hybrid DFT (HSE06) predicts that MgCd2S3 (Cmc21) has a calculated least direct gap of 2.98 eV and a calculated band gap with spin-orbit coupling of 2.96 eV.
hybrid DFT (HSE06) gives MgBeSn2P4 (I-4) a calculated least direct gap of 1.95 eV.